GdCuSTe (R-3m), -0.5% uniaxial strain along [0001] / DFT (PBEsol) / strain averaged over the two transverse directions: 0.150 %
TaNbSi3C5 (P3m1), +1% uniaxial strain along [1-100] / DFT (r2SCAN) / strain averaged over the two transverse directions: -0.207 %
BaF2 (P4/nmm), -1% uniaxial strain along [110] / hybrid DFT (HSE06) / strain averaged over the two transverse directions: 0.344 %
SrCd2As2 (P-3m1), +0.8% uniaxial strain along [0001] / DFT (r2SCAN) / strain averaged over the two transverse directions: -0.161 %
LaPtPb2Si (I4mm), -2.4% uniaxial strain along [110] / DFT (r2SCAN) / strain averaged over the two transverse directions: 0.817 %
LiIn5S4Se4 (P-42m), +2% uniaxial strain along [110] / DFT (r2SCAN) / strain averaged over the two transverse directions: -0.548 %
W6Cu7 (R-3m), +3% uniaxial strain along [1-100] / DFT (r2SCAN) / strain averaged over the two transverse directions: -0.999 %
wurtzite CdS (P63mc), +0.5% uniaxial strain along [1-100] / hybrid DFT (HSE06) / strain averaged over the two transverse directions: -0.187 %
NiAuAgIn2 (P3m1), -2% uniaxial strain along [11-20] / DFT (r2SCAN) / strain averaged over the two transverse directions: 0.960 %
Y3ScO6 (R-3), +4.5% uniaxial strain along [0001] / hybrid DFT (HSE06) / strain averaged over the two transverse directions: -1.374 %
AgAlS2 (P3m1), -0.5% uniaxial strain along [11-20] / hybrid DFT (HSE06) / strain averaged over the two transverse directions: 0.129 %
In3GaN3Sb (P3m1), +0.5% uniaxial strain along [0001] / r²SCAN+rVV10 / strain averaged over the two transverse directions: -0.041 %
beta-CuCNS (R3m), +0.8% uniaxial strain along [11-20] / hybrid DFT (HSE06) / strain averaged over the two transverse directions: -0.197 %
GdPd2Si2 (I4/mmm), -1.5% uniaxial strain along [001] / DFT (PBEsol) / strain averaged over the two transverse directions: 0.668 %
Ti2Co5NiAl4 (I4/mmm), +1% uniaxial strain along [001] / DFT (r2SCAN) / strain averaged over the two transverse directions: -0.383 %
Na2Sc2As2O (I4/mmm), +1.2% uniaxial strain along [001] / DFT (r2SCAN) / strain averaged over the two transverse directions: -0.091 %
TiVO4 (I41md), +2% uniaxial strain along [100] / DFT (r2SCAN) (remark: doubtful: the reference from which the result counts may be unsound) / strain averaged over the two transverse directions: -0.321 %
layered LiCrO2 (R-3m), -1.6% uniaxial strain along [0001] / DFT (PBEsol) (remark: not the ground state) / strain averaged over the two transverse directions: 0.234 %
1T-HfSe2 (P-3m1), +1.5% uniaxial strain along [1-100] / HSE06+D3 / strain averaged over the two transverse directions: -0.218 %
Co8Pt (I4/mmm), -0.5% uniaxial strain along [110] / DFT (PBEsol) / strain averaged over the two transverse directions: 0.187 %
hexagonal FeGe (P6/mmm), -3% uniaxial strain along [0001] / DFT (r2SCAN) / strain averaged over the two transverse directions: 0.448 %
Mo2V2STe7 (P3m1), -0.5% uniaxial strain along [0001] / rev-vdW-DF2 / strain averaged over the two transverse directions: 0.053 %